Relaxed structures from a DFT study of atomic O adsorbed on Mo(110) precovered with 1.7 acac per nm²

They can include metastable forms and reference structures, such as a clean host or a free molecule. Learned potentials proposed many of the starting structures, and made any amorphous part.

A slab (C15H21Mo100O7), relaxed in rev-vdW-DF2 with the first 50 atoms held:
143
Lattice="13.6343 0 0 -4.5448 12.8545 0 0 0 25" pbc="T T F"
Mo 0 0 6
Mo 2.727 0 6
Mo 5.454 0 6
Mo 8.181 0 6
Mo 10.907 0 6
Mo -0.909 2.571 6
Mo 1.818 2.571 6
Mo 4.545 2.571 6
Mo 7.272 2.571 6
Mo 9.998 2.571 6
Mo -1.818 5.142 6
Mo 0.909 5.142 6
Mo 3.636 5.142 6
Mo 6.363 5.142 6
Mo 9.089 5.142 6
Mo -2.727 7.713 6
Mo 0 7.713 6
Mo 2.727 7.713 6
Mo 5.454 7.713 6
Mo 8.181 7.713 6
Mo -3.636 10.284 6
Mo -0.909 10.284 6
Mo 1.818 10.284 6
Mo 4.545 10.284 6
Mo 7.272 10.284 6
Mo 0.909 1.286 8.226
Mo 3.636 1.286 8.226
Mo 6.363 1.286 8.226
Mo 9.089 1.286 8.226
Mo 11.816 1.286 8.226
Mo 0 3.856 8.226
Mo 2.727 3.856 8.226
Mo 5.454 3.856 8.226
Mo 8.181 3.856 8.226
Mo 10.907 3.856 8.226
Mo -0.909 6.427 8.226
Mo 1.818 6.427 8.226
Mo 4.545 6.427 8.226
Mo 7.272 6.427 8.226
Mo 9.999 6.427 8.226
Mo -1.818 8.998 8.226
Mo 0.909 8.998 8.226
Mo 3.636 8.998 8.226
Mo 6.363 8.998 8.226
Mo 9.089 8.998 8.226
Mo -2.727 11.569 8.226
Mo 0 11.569 8.226
Mo 2.727 11.569 8.226
Mo 5.454 11.569 8.226
Mo 8.181 11.569 8.226
Mo 5.45 0.029 10.423
Mo 11.81 5.141 10.421
Mo 3.64 5.174 10.417
Mo 6.371 5.154 10.437
Mo -2.716 7.692 10.415
Mo 2.724 7.726 10.447
Mo 5.454 7.716 10.445
Mo 1.84 10.312 10.429
Mo 9.078 12.85 10.429
Mo 3.657 12.853 10.445
Mo 1.838 2.546 10.479
Mo -0.904 2.565 10.46
Mo 4.53 2.569 10.487
Mo 7.255 2.563 10.467
Mo 9.975 2.556 10.491
Mo 0.921 5.14 10.452
Mo 9.082 5.112 10.506
Mo 0.009 7.715 10.486
Mo 8.202 7.698 10.473
Mo -3.626 10.266 10.477
Mo -0.892 10.28 10.472
Mo 4.557 10.279 10.469
Mo 7.277 10.286 10.462
Mo -1.838 12.839 10.454
Mo 6.374 12.85 10.458
Mo 4.547 6.46 12.546
Mo 6.366 1.197 12.589
Mo 11.9 1.193 12.583
Mo 9.145 1.306 12.647
Mo -0.032 3.814 12.551
Mo 2.701 3.96 12.649
Mo -0.916 6.4 12.598
Mo 7.207 6.404 12.635
Mo 6.479 8.936 12.585
Mo 3.72 9.029 12.643
Mo 9.075 8.972 12.623
Mo -0.01 11.509 12.608
Mo 8.191 11.548 12.607
Mo -2.779 11.584 12.577
Mo 2.71 11.631 12.555
Mo 3.647 1.181 12.688
Mo 0.943 1.293 12.693
Mo 11.012 3.838 12.688
Mo 5.396 3.854 12.663
Mo 8.097 3.876 12.692
Mo 1.812 6.405 12.716
Mo 10.042 6.413 12.678
Mo -1.879 8.917 12.674
Mo 0.957 8.982 12.659
Mo 5.478 11.567 12.672
O 4.025 10.682 13.821
O -1.451 10.638 14.032
O 9.297 2.89 14.12
O 5.105 1.547 14.232
O 2.36 1.702 14.29
O 8.031 5.357 14.267
O 0.455 6.443 14.35
C -0.27 8.705 14.473
C -0.163 10.177 14.518
C 0.842 7.765 14.64
C 5.171 2.888 14.684
C 2.529 3.056 14.667
C 9.258 5.91 14.711
H -1.296 8.297 14.735
C 10.386 3.52 14.761
C 3.887 3.573 14.771
C 10.357 4.964 14.831
H 0.487 3.273 15.31
H 3.936 4.509 15.338
H 11.29 1.677 15.421
H 11.213 5.357 15.389
H 8.353 7.693 15.521
H 0.22 12.046 15.538
H 7.112 2.607 15.581
C 1.503 3.508 15.676
H 2.612 7.105 15.671
C 0.308 10.963 15.72
C 11.05 2.681 15.811
C 6.148 3.078 15.819
H 1.558 4.59 15.848
C 9.073 6.916 15.821
C 1.808 7.846 15.799
H 2.281 8.834 15.862
H 1.364 10.749 15.928
H 6.33 4.149 15.994
H 11.983 3.152 16.147
H 10.029 7.409 16.054
H 1.65 2.975 16.635
H -0.293 10.705 16.611
H 5.753 2.627 16.748
H 10.383 2.562 16.685
H 8.7 6.421 16.737
H 1.286 7.641 16.753

A slab (C15H21Mo100O7), relaxed in rev-vdW-DF2 with the first 50 atoms held:
143
Lattice="13.6343 0 0 -4.5448 12.8545 0 0 0 25" pbc="T T F"
Mo 0 0 6
Mo 2.727 0 6
Mo 5.454 0 6
Mo 8.181 0 6
Mo 10.907 0 6
Mo -0.909 2.571 6
Mo 1.818 2.571 6
Mo 4.545 2.571 6
Mo 7.272 2.571 6
Mo 9.998 2.571 6
Mo -1.818 5.142 6
Mo 0.909 5.142 6
Mo 3.636 5.142 6
Mo 6.363 5.142 6
Mo 9.089 5.142 6
Mo -2.727 7.713 6
Mo 0 7.713 6
Mo 2.727 7.713 6
Mo 5.454 7.713 6
Mo 8.181 7.713 6
Mo -3.636 10.284 6
Mo -0.909 10.284 6
Mo 1.818 10.284 6
Mo 4.545 10.284 6
Mo 7.272 10.284 6
Mo 0.909 1.286 8.226
Mo 3.636 1.286 8.226
Mo 6.363 1.286 8.226
Mo 9.089 1.286 8.226
Mo 11.816 1.286 8.226
Mo 0 3.856 8.226
Mo 2.727 3.856 8.226
Mo 5.454 3.856 8.226
Mo 8.181 3.856 8.226
Mo 10.907 3.856 8.226
Mo -0.909 6.427 8.226
Mo 1.818 6.427 8.226
Mo 4.545 6.427 8.226
Mo 7.272 6.427 8.226
Mo 9.999 6.427 8.226
Mo -1.818 8.998 8.226
Mo 0.909 8.998 8.226
Mo 3.636 8.998 8.226
Mo 6.363 8.998 8.226
Mo 9.089 8.998 8.226
Mo -2.727 11.569 8.226
Mo 0 11.569 8.226
Mo 2.727 11.569 8.226
Mo 5.454 11.569 8.226
Mo 8.181 11.569 8.226
Mo 5.475 0.013 10.441
Mo -0.892 2.56 10.449
Mo 0.917 5.12 10.439
Mo 3.656 5.147 10.431
Mo 6.364 5.121 10.428
Mo 11.787 5.138 10.448
Mo -2.73 7.723 10.434
Mo -0.028 7.688 10.409
Mo 2.715 7.716 10.438
Mo 5.464 7.729 10.446
Mo -1.834 12.826 10.43
Mo 9.085 12.845 10.447
Mo 10.909 0.008 10.467
Mo 1.826 2.58 10.468
Mo 4.533 2.587 10.475
Mo 7.261 2.579 10.451
Mo 9.992 2.588 10.486
Mo 9.08 5.162 10.479
Mo 8.202 7.715 10.496
Mo -3.613 10.267 10.46
Mo -0.889 10.286 10.493
Mo 1.809 10.3 10.493
Mo 4.529 10.299 10.453
Mo 7.276 10.289 10.474
Mo 3.65 12.852 10.456
Mo -0.892 6.408 12.54
Mo 3.701 1.206 12.604
Mo 6.417 1.289 12.57
Mo 8.999 1.323 12.578
Mo 5.415 3.808 12.634
Mo 10.968 3.788 12.617
Mo -0.085 3.878 12.602
Mo 1.843 6.431 12.563
Mo 7.117 6.432 12.643
Mo 4.521 6.454 12.553
Mo 0.942 8.883 12.649
Mo 3.679 9.003 12.605
Mo 6.304 9.023 12.595
Mo 8.243 11.518 12.616
Mo -2.772 11.599 12.594
Mo 0.988 1.279 12.698
Mo 11.793 1.268 12.652
Mo 8.146 3.916 12.736
Mo 2.717 3.96 12.713
Mo 10.079 6.477 12.711
Mo -1.748 8.973 12.672
Mo 9.027 8.956 12.655
Mo 2.736 11.519 12.683
Mo 5.439 11.601 12.676
Mo 0.002 11.677 12.717
O 6.896 12.478 13.828
O 1.261 3.237 14.099
O 9.863 4.844 14.076
O -1.478 11.195 14.211
O 4.046 3.429 14.304
O 9.145 7.518 14.316
O 1.294 11.137 14.296
C 3.965 2.074 14.679
C 7.895 7.001 14.704
C 1.142 9.778 14.676
C -1.507 9.864 14.702
C 2.68 1.452 14.846
C 1.331 1.98 14.752
C 8.684 4.49 14.781
C -0.2 9.233 14.802
C 7.735 5.585 14.891
H 6.082 1.882 15.123
H 7.036 8.943 15.17
H 3.203 9.565 15.308
H 2.73 0.484 15.355
H 6.831 5.317 15.447
H -0.217 8.291 15.359
C 5.1 1.631 15.574
H -0.653 2.123 15.573
H 9.526 2.695 15.619
C 7.133 7.934 15.617
H -3.472 10.089 15.551
C 2.185 9.34 15.677
H 5.07 0.548 15.751
H 6.126 7.55 15.828
C -2.49 9.675 15.829
C 0.355 1.805 15.882
C 8.908 3.55 15.933
H 2.121 8.26 15.867
H -2.626 8.605 16.045
H 0.305 0.746 16.172
H 7.944 3.166 16.296
H 5.043 2.16 16.545
H 7.681 8.055 16.571
H 2.048 9.883 16.631
H -2.136 10.182 16.747
H 0.659 2.398 16.764
H 9.413 4.067 16.77

A slab (C15H21Mo100O7), relaxed in rev-vdW-DF2 with the first 50 atoms held:
143
Lattice="13.6343 0 0 -4.5448 12.8545 0 0 0 25" pbc="T T F"
Mo 0 0 6
Mo 2.727 0 6
Mo 5.454 0 6
Mo 8.181 0 6
Mo 10.907 0 6
Mo -0.909 2.571 6
Mo 1.818 2.571 6
Mo 4.545 2.571 6
Mo 7.272 2.571 6
Mo 9.998 2.571 6
Mo -1.818 5.142 6
Mo 0.909 5.142 6
Mo 3.636 5.142 6
Mo 6.363 5.142 6
Mo 9.089 5.142 6
Mo -2.727 7.713 6
Mo 0 7.713 6
Mo 2.727 7.713 6
Mo 5.454 7.713 6
Mo 8.181 7.713 6
Mo -3.636 10.284 6
Mo -0.909 10.284 6
Mo 1.818 10.284 6
Mo 4.545 10.284 6
Mo 7.272 10.284 6
Mo 0.909 1.286 8.226
Mo 3.636 1.286 8.226
Mo 6.363 1.286 8.226
Mo 9.089 1.286 8.226
Mo 11.816 1.286 8.226
Mo 0 3.856 8.226
Mo 2.727 3.856 8.226
Mo 5.454 3.856 8.226
Mo 8.181 3.856 8.226
Mo 10.907 3.856 8.226
Mo -0.909 6.427 8.226
Mo 1.818 6.427 8.226
Mo 4.545 6.427 8.226
Mo 7.272 6.427 8.226
Mo 9.999 6.427 8.226
Mo -1.818 8.998 8.226
Mo 0.909 8.998 8.226
Mo 3.636 8.998 8.226
Mo 6.363 8.998 8.226
Mo 9.089 8.998 8.226
Mo -2.727 11.569 8.226
Mo 0 11.569 8.226
Mo 2.727 11.569 8.226
Mo 5.454 11.569 8.226
Mo 8.181 11.569 8.226
Mo -0.882 2.586 10.4
Mo 1.833 2.578 10.437
Mo 7.285 2.592 10.423
Mo 10.012 2.552 10.439
Mo 6.376 5.147 10.438
Mo 9.097 5.141 10.434
Mo 11.793 5.133 10.416
Mo 0.921 5.162 10.44
Mo -0.881 10.284 10.424
Mo 1.818 10.3 10.446
Mo 7.252 10.271 10.418
Mo 5.436 0.009 10.5
Mo 4.546 2.557 10.511
Mo 3.662 5.122 10.463
Mo -2.699 7.714 10.483
Mo -0.005 7.734 10.486
Mo 2.724 7.713 10.476
Mo 5.449 7.702 10.469
Mo 8.199 7.706 10.474
Mo -3.633 10.274 10.458
Mo 4.532 10.273 10.458
Mo -1.834 12.843 10.461
Mo 3.635 12.846 10.456
Mo 6.376 12.826 10.488
Mo 9.073 12.85 10.49
Mo 0.012 3.847 12.538
Mo 10.915 3.845 12.54
Mo 9.053 1.315 12.595
Mo 2.674 3.845 12.625
Mo 8.225 3.87 12.564
Mo 7.347 6.335 12.563
Mo 1.871 6.382 12.584
Mo 3.574 9.046 12.624
Mo 6.352 8.956 12.627
Mo 9.007 8.998 12.588
Mo -2.7 11.505 12.569
Mo 2.795 11.529 12.602
Mo 0.052 11.617 12.642
Mo 0.849 1.286 12.679
Mo 3.541 1.267 12.691
Mo 6.506 1.314 12.685
Mo 11.787 1.387 12.658
Mo 5.493 3.869 12.703
Mo -0.85 6.307 12.651
Mo 4.552 6.421 12.678
Mo 10.061 6.42 12.735
Mo 0.901 8.976 12.66
Mo -1.792 9.115 12.714
Mo 8.169 11.398 12.722
Mo 5.467 11.621 12.662
O 4.949 8.072 13.817
O 10.369 8.445 14.107
O 4.525 0.236 14.244
O -3.985 11.897 14.18
O 3.41 2.762 14.257
O -0.494 8.592 14.309
O 6.872 11.984 14.286
C 0.601 0.356 14.706
C 11.59 0.48 14.67
C 5.708 0.857 14.701
C 4.653 3.291 14.688
C -0.584 7.235 14.685
C 12.94 1.01 14.791
C 5.733 2.31 14.79
C 10.417 7.199 14.774
C -1.884 6.643 14.886
H 1.525 7.053 15.171
H 9.54 0.719 15.302
H -0.664 1.945 15.36
H 6.591 2.67 15.366
H 2.069 11.87 15.391
H -1.853 5.706 15.45
H 2.534 0.062 15.616
H 3.771 5.058 15.559
C 0.536 6.813 15.61
H 8.433 7.388 15.584
C 6.422 0.043 15.75
C 10.558 0.926 15.679
C 4.494 4.271 15.828
H 0.501 5.734 15.811
C 1.561 0.511 15.858
H 10.637 2.004 15.876
C 9.435 7.065 15.905
H 7.383 0.5 16.017
H 1.727 1.577 16.072
H 5.455 4.753 16.059
H 9.374 6.016 16.228
H 10.688 0.372 16.628
H 0.463 7.364 16.567
H 4.13 3.755 16.737
H 1.253 12.828 16.661
H 1.155 0.025 16.764
H 9.746 7.683 16.768

A slab (C15H21Mo100O7), relaxed in rev-vdW-DF2 with the first 50 atoms held:
143
Lattice="13.6343 0 0 -4.5448 12.8545 0 0 0 25" pbc="T T F"
Mo 0 0 6
Mo 2.727 0 6
Mo 5.454 0 6
Mo 8.181 0 6
Mo 10.907 0 6
Mo -0.909 2.571 6
Mo 1.818 2.571 6
Mo 4.545 2.571 6
Mo 7.272 2.571 6
Mo 9.998 2.571 6
Mo -1.818 5.142 6
Mo 0.909 5.142 6
Mo 3.636 5.142 6
Mo 6.363 5.142 6
Mo 9.089 5.142 6
Mo -2.727 7.713 6
Mo 0 7.713 6
Mo 2.727 7.713 6
Mo 5.454 7.713 6
Mo 8.181 7.713 6
Mo -3.636 10.284 6
Mo -0.909 10.284 6
Mo 1.818 10.284 6
Mo 4.545 10.284 6
Mo 7.272 10.284 6
Mo 0.909 1.286 8.226
Mo 3.636 1.286 8.226
Mo 6.363 1.286 8.226
Mo 9.089 1.286 8.226
Mo 11.816 1.286 8.226
Mo 0 3.856 8.226
Mo 2.727 3.856 8.226
Mo 5.454 3.856 8.226
Mo 8.181 3.856 8.226
Mo 10.907 3.856 8.226
Mo -0.909 6.427 8.226
Mo 1.818 6.427 8.226
Mo 4.545 6.427 8.226
Mo 7.272 6.427 8.226
Mo 9.999 6.427 8.226
Mo -1.818 8.998 8.226
Mo 0.909 8.998 8.226
Mo 3.636 8.998 8.226
Mo 6.363 8.998 8.226
Mo 9.089 8.998 8.226
Mo -2.727 11.569 8.226
Mo 0 11.569 8.226
Mo 2.727 11.569 8.226
Mo 5.454 11.569 8.226
Mo 8.181 11.569 8.226
Mo 1.84 2.599 10.42
Mo 4.564 2.578 10.417
Mo 10.004 2.595 10.404
Mo 12.718 2.558 10.425
Mo -2.719 7.705 10.45
Mo 0.022 7.734 10.416
Mo 2.715 7.737 10.412
Mo 8.184 7.702 10.444
Mo -0.922 10.296 10.449
Mo 1.821 10.291 10.435
Mo 7.251 10.269 10.445
Mo 9.966 10.274 10.444
Mo 6.361 12.838 10.449
Mo 8.157 0.004 10.492
Mo 7.266 2.562 10.513
Mo -1.799 5.131 10.5
Mo 0.895 5.145 10.501
Mo 6.384 5.126 10.501
Mo 9.101 5.141 10.463
Mo 3.629 5.166 10.475
Mo 5.452 7.708 10.466
Mo 4.536 10.29 10.461
Mo -4.531 12.825 10.467
Mo -1.826 12.844 10.477
Mo 0.896 12.846 10.461
Mo 11.787 1.29 12.534
Mo 0.91 9.034 12.546
Mo 0.869 1.336 12.6
Mo 9.237 1.264 12.64
Mo 2.777 3.796 12.591
Mo 9.916 6.442 12.61
Mo 4.49 6.511 12.602
Mo -1.859 8.965 12.559
Mo 3.625 9.019 12.573
Mo 6.37 9.03 12.571
Mo 9.062 8.953 12.563
Mo -0.003 11.502 12.599
Mo 5.519 11.536 12.624
Mo 2.762 11.597 12.648
Mo 3.607 1.307 12.659
Mo 6.294 1.276 12.712
Mo 0.018 3.725 12.71
Mo 8.322 3.75 12.742
Mo 5.386 3.867 12.699
Mo 10.93 3.933 12.665
Mo 7.262 6.387 12.667
Mo 1.786 6.472 12.702
Mo -0.921 6.552 12.667
Mo -2.725 11.442 12.717
Mo 8.19 11.593 12.676
O 5.784 5.58 13.828
O 6.351 2.784 14.217
O 1.491 4.174 14.214
O -1.272 11.918 14.218
O 7.207 0.173 14.284
O -1.276 4.274 14.289
O -4.046 12.05 14.262
C 3.312 0.4 14.694
C 0.673 0.537 14.669
C 8.463 0.696 14.663
C 1.538 5.509 14.696
C -1.11 5.629 14.673
C 2.016 1.058 14.772
C 8.595 2.14 14.805
C 7.59 3.198 14.772
C 0.239 6.162 14.8
H 12.243 0.808 15.223
H 2.048 2.025 15.286
H 10.466 5.857 15.304
H 4.761 11.639 15.276
H 9.489 2.424 15.369
H 0.268 7.092 15.377
H 5.247 0.161 15.628
C 13.25 1.015 15.631
H 3.508 5.284 15.552
C 11.485 6.073 15.676
C 4.628 12.667 15.664
H -0.3 2.097 15.803
H 6.795 4.937 15.779
C 2.519 5.678 15.832
H 10.16 0.216 15.922
C 4.261 0.591 15.852
H -2.08 7.152 15.87
C 7.448 4.082 15.986
H 4.397 1.663 16.056
H 2.634 6.741 16.084
H 8.436 4.456 16.291
H 13.338 0.482 16.597
H 11.62 5.528 16.631
H 4.022 12.593 16.587
H 2.164 5.141 16.732
H 3.854 0.108 16.759
H 7.024 3.504 16.828

A slab (C15H21Mo100O6), relaxed in rev-vdW-DF2 with the first 50 atoms held:
142
Lattice="13.6343 0 0 -4.5448 12.8545 0 0 0 25" pbc="T T F"
Mo 0 0 6
Mo 2.727 0 6
Mo 5.454 0 6
Mo 8.181 0 6
Mo 10.907 0 6
Mo -0.909 2.571 6
Mo 1.818 2.571 6
Mo 4.545 2.571 6
Mo 7.272 2.571 6
Mo 9.998 2.571 6
Mo -1.818 5.142 6
Mo 0.909 5.142 6
Mo 3.636 5.142 6
Mo 6.363 5.142 6
Mo 9.089 5.142 6
Mo -2.727 7.713 6
Mo 0 7.713 6
Mo 2.727 7.713 6
Mo 5.454 7.713 6
Mo 8.181 7.713 6
Mo -3.636 10.284 6
Mo -0.909 10.284 6
Mo 1.818 10.284 6
Mo 4.545 10.284 6
Mo 7.272 10.284 6
Mo 0.909 1.286 8.226
Mo 3.636 1.286 8.226
Mo 6.363 1.286 8.226
Mo 9.089 1.286 8.226
Mo 11.816 1.286 8.226
Mo 0 3.856 8.226
Mo 2.727 3.856 8.226
Mo 5.454 3.856 8.226
Mo 8.181 3.856 8.226
Mo 10.907 3.856 8.226
Mo -0.909 6.427 8.226
Mo 1.818 6.427 8.226
Mo 4.545 6.427 8.226
Mo 7.272 6.427 8.226
Mo 9.999 6.427 8.226
Mo -1.818 8.998 8.226
Mo 0.909 8.998 8.226
Mo 3.636 8.998 8.226
Mo 6.363 8.998 8.226
Mo 9.089 8.998 8.226
Mo -2.727 11.569 8.226
Mo 0 11.569 8.226
Mo 2.727 11.569 8.226
Mo 5.454 11.569 8.226
Mo 8.181 11.569 8.226
Mo 5.481 0.015 10.442
Mo 8.199 0.004 10.445
Mo 10.912 0.007 10.45
Mo 0.919 5.119 10.439
Mo 3.657 5.143 10.429
Mo 6.365 5.12 10.423
Mo 11.791 5.136 10.446
Mo -2.73 7.725 10.435
Mo -0.029 7.69 10.406
Mo 2.717 7.715 10.436
Mo 5.464 7.723 10.444
Mo -1.833 12.826 10.435
Mo 9.089 12.839 10.425
Mo -0.886 2.55 10.457
Mo 1.83 2.576 10.48
Mo 4.535 2.584 10.479
Mo 7.268 2.578 10.458
Mo 9.986 2.586 10.478
Mo 9.083 5.16 10.485
Mo 8.202 7.715 10.501
Mo -3.62 10.273 10.473
Mo -0.89 10.289 10.49
Mo 1.812 10.3 10.49
Mo 4.538 10.294 10.463
Mo 7.28 10.285 10.467
Mo -0.884 6.417 12.539
Mo 3.698 1.199 12.605
Mo 6.447 1.277 12.565
Mo 9.106 1.256 12.596
Mo 11.809 1.268 12.584
Mo 5.434 3.798 12.635
Mo 10.977 3.803 12.608
Mo -0.062 3.895 12.61
Mo 1.844 6.432 12.557
Mo 4.529 6.448 12.551
Mo 7.121 6.424 12.637
Mo 0.947 8.882 12.644
Mo 3.678 8.981 12.61
Mo 6.311 9.04 12.621
Mo -2.795 11.603 12.595
Mo 5.438 11.572 12.601
Mo 8.18 11.558 12.588
Mo 0.964 1.258 12.722
Mo 8.15 3.906 12.732
Mo 2.731 3.958 12.714
Mo 10.087 6.475 12.714
Mo -1.751 8.979 12.676
Mo 9.03 8.962 12.662
Mo 2.717 11.519 12.682
Mo 0.005 11.675 12.723
O 1.277 3.304 14.126
O 9.921 4.857 14.095
O -1.48 11.152 14.185
O 4.059 3.415 14.296
O 9.122 7.508 14.304
O 1.296 11.143 14.308
C 3.957 2.061 14.674
C 7.881 6.965 14.692
C -1.49 9.832 14.713
C 1.161 9.779 14.673
C 2.657 1.465 14.836
C 1.318 2.029 14.75
C 8.733 4.467 14.768
C -0.174 9.22 14.809
C 7.751 5.536 14.856
H 6.067 1.842 15.131
H 7.006 8.885 15.213
H 3.232 9.573 15.279
H 2.687 0.501 15.355
H 6.853 5.249 15.413
H -0.179 8.277 15.365
C 5.079 1.606 15.577
H -0.644 2.214 15.613
H 9.603 2.698 15.63
C 7.116 7.866 15.633
H -3.456 10.046 15.56
C 2.219 9.341 15.659
H 5.035 0.523 15.756
H 6.114 7.467 15.836
H 2.163 8.26 15.846
C -2.469 9.649 15.843
C 0.364 1.883 15.905
C 8.961 3.54 15.93
H -2.59 8.581 16.074
H 0.305 0.829 16.212
H 8.001 3.134 16.28
H 5.024 2.136 16.548
H 7.665 7.966 16.588
H 2.093 9.88 16.617
H 0.699 2.485 16.77
H 9.441 4.074 16.771
H -2.121 10.173 16.753
